Calculated properties

According to r2SCAN, tetragonal V-Fe-Co compound V2FeCo (P4/mmm) has a mean Bader charge on vanadium atoms of 0.87 e, a mean Bader charge on iron atoms of -0.82 e and a mean Bader charge on cobalt atoms of -0.91 e.